DFT results

Cd2HgTe3 in Cmc2_1; DFT-HSE06; calculated bandgap energy 1.01 eV
Zn6Cd2SeTe7 in Pmm2; M08-SO; calculated bandgap energy 2.92 eV
HgZnTe2 in I-42d, (110) slab, 11.1-Å-thick slab; DFT-r2SCAN; calculated bandgap energy 1.31 eV
Y2Al in Pnma, (001) slab, 18.7-Å-thick slab; WC; calculated bandgap energy 0.00 eV
MgTe2 in Pnnm, (010) slab, 7.0-Å-thick slab; DFT-r2SCAN; calculated bandgap energy 1.06 eV
YMnFeGe2 in I-4m2, (100) surface, 7.8 Å film; MS-B86bl; calculated bandgap energy 0.00 eV
Sn2Se3 in Pnma, (010) slab, 6.0-Å-thick slab; DFT-r2SCAN (remark: doubtful: the cells may differ in a second way, such as a distortion that only some of them made, so their differences needn't come from the stated change); calculated bandgap energy 1.56 eV
Zr8CN2 in C2/m, (010) slab, 3.8-Å-thick slab; DFT-HSE06; calculated bandgap energy 0.00 eV